TmCo4B4 (P42/nmc): theory against experiment

Lattice constant c: measured: 6.98 Å (298 K) | calculated: PBE 6.935 Å
Lattice constant a: measured: 5.009 Å (298 K) | calculated: PBE 4.986 Å